Calculated properties

rev-vdW-DF2 gives the reaction SiCH3* → CH3* + Si* on Si-terminated tetragonal MoSi2(112) a C-Si distance in the transition state (breaking bond) of 2.12 Å, a magnitude of the transition state's imaginary frequency (rigid slab) of 176 cm-1, a net Bader charge on the adsorbate in the transition state of -0.14 e and a zero-point correction to the forward barrier of -0.05 eV. LAK on r²SCAN geometries gives an O atom (bonded to 3 Ga; 2.78 Å from the defect) at interstitial H (charge -1; as a hydroxyl; nearest metals Ga at 2.4 Å, Ga at 2.5 Å, Zn at 2.5 Å, Ga at 2.7 Å and Ga at 2.9 Å) in amorphous GaZnO_x (Ga/Zn = 1/1) (remark: such values missed their lab check; a learned potential made the glass; metals trap two of the electrons, and in HSE06 such forms are almost never as stable as charge +1; includes a lasting rearrangement of the glass) a quadrupole coupling C_Q of ¹⁷O of 4.91 MHz. transition-state theory on HSE06-D3(BJ)//r²SCAN+rVV10 predicts that the reaction O-H* + AsH3 → O-AsH2* + H2 on model SiOCH: methylated a-SiO2, 2.8 Si-CH3 nm⁻², 1.4 OH nm⁻² (A = 1.45 nm², P = 10 Pa) (remark: not checked against measurements; one patch of a glass that a learned potential made; the slab may have a lower form) has a log10 of the rate constant of desorption of the gaseous product in s⁻¹ (250 °C) of 12.3. r²SCAN with a full core hole gives an O atom (neighbours Ga at 1.88 Å (which has 4 O), Ga at 2.00 Å (3 O), Zn at 2.08 Å (4 O), Zn at 2.30 Å (4 O); 2.47 Å from the defect) at an O vacancy (charge 0; the missing O was bonded to 2 Ga and 2 Zn; nearest metals Ga at 1.5 Å, Zn at 1.8 Å, Zn at 1.9 Å, Ga at 2.4 Å and Zn at 3.5 Å) in non-crystalline InGaZnO4 formed by cooling at 3 kelvin per picosecond (broadening = 1 eV, energy calibrated to expt. ZnO peak) (remark: such values missed their lab check; a learned potential made the glass) an onset of the O K-edge absorption (where the cross-section reaches 0.25 Mb) of 532.45 eV, a centroid of the O K-edge absorption (over 528 to 548 eV) of 538.27 eV and a peak energy of the O K-edge absorption (the only peak) of 535.9 eV. r²SCAN-D4/SMD//B3LYP-D4 predicts that the aqueous cleavage of the In-As bond of InCl2(H2O)-AsH2 (a cluster model of InAs) by HF (3 further explicit waters, etchant at 1 mol/L, a path on which the metal first binds the new group) (remark: this method missed its lab check; includes the metal's uptake of water; the metal may hold too few waters) has a Gibbs energy of the reactant complex relative to the separated reactants (25 °C) of 10.2 kJ/mol, a Gibbs energy of the first transition state relative to the separated reactants (In-F forms and H transfer, 25 °C) of 21.0 kJ/mol, a Gibbs energy of the first intermediate relative to the separated reactants (with the bond whole and a new group other than water on the metal, 25 °C) of 7.9 kJ/mol, a Gibbs energy of the second transition state relative to the separated reactants (H transfer, 25 °C) of 55.7 kJ/mol, a Gibbs energy of the second intermediate relative to the separated reactants (with the bond whole and a new group other than water on the metal, 25 °C) of 15.6 kJ/mol and a Gibbs energy of the product complex relative to the separated reactants (25 °C) of 24.0 kJ/mol. r2SCAN meta-GGA gives the Σ5 (210)[001] symmetric tilt grain boundary in diamond-cubic Ge (remark: not checked against measurements) a work of separation to the crystal's plain, relaxed faces of 2.00 J/m² and a work of cleaving the perfect crystal on the boundary's planes of 2.36 J/m². rev-vdW-DF2 gives an ordered monolayer of the phosphonic acid C11H25O3P (R-PO(OH)2 → RPO3H* + H*, R = undecyl, H* on a surface anion) on pristine m-HfO2(-111) (packing density 2.29 molecules/nm², 1 per supercell) (remark: protons moved, so the layer isn't quite the equation's product) a number of gauche bonds in the tails of 0 per cell, a mean number of bonds to the surface of 3 per molecule and a mean bond length from the molecule's O to the surface's Hf of 2.16 Å. r²SCAN+rVV10 predicts that a free-standing (11-20) film of 10 cation layers cut from wurtzite (P63mc) ZnO (with 3 H2O taken up on each face per 29 Å² cell) (remark: not checked against measurements) has a spacing between cation layers 1 and 2 (counted from the surface, mean of both faces) of 1.645 Å, a spacing between cation layers 2 and 3 (counted from the surface, mean of both faces) of 1.609 Å, a spacing between cation layers 3 and 4 (counted from the surface, mean of both faces) of 1.621 Å, a spacing between cation layers 4 and 5 (counted from the surface, mean of both faces) of 1.613 Å and a spacing between cation layers 5 and 6 (counted from the surface, mean of both faces) of 1.617 Å. r²SCAN + a wind-force scattering model gives the hop of a single Zn impurity into an adjacent Nb vacancy in niobium (Nb) in Im-3m, #229 (hop length 2.86 Å, hop vector (0.5, 0.5, 0.5) in units of the lattice vectors a, b, c) (remark: this method missed its lab check; its sign is often wrong in transition metals) an electron-wind coefficient K, the wind's effective charge times the resistivity (negative if pushed along the electron flow) (current along the jump) of 49 μΩ cm. transition-state theory on rev-vdW-DF2//r²SCAN+rVV10 predicts that Si2H6 adsorbed on Si(100)-p(2×2) (bare surface, buckled dimers) (A = 1.18 nm², P = 10 Pa) (remark: this method missed its lab check on desorption) has a log10 of the equilibrium fractional coverage by the intact molecule, ignoring reactions (250 °C) of -6.4. r²SCAN+rVV10 on r²SCAN geometries gives interstitial In in amorphous SiBCN containing 8% H (charge state +1, E_F at midgap, averaged over the lowest-energy site of each cell) (remark: not checked against measurements; the glass is a bond-switching model; the guest binds to a flaw of the glass in some cells; the glass settled further in some cells) a solution energy (against bulk In) of 0.28 eV and a solution energy (against a free In atom) of -2.36 eV. DD-PBE0 predicts that the H2O/2OH defect from one additional water molecule in amorphous In-Ga-Zn-O (cation composition 2:3:1) (at a site beside a void where it rests at charge 0 as two hydroxyls, with O bonded to Zn at 2.03 Å, In at 2.17 Å, In at 2.49 Å, and O bonded to Zn at 2.00 Å, In at 2.18 Å, In at 2.29 Å, Fermi level at the conduction band minimum, against water vapour) (remark: a learned potential made the glass; not checked against measurements, and a related check on crystals missed; without dispersion; one site in one model) has a formation energy (charge 0) of -1.16 eV.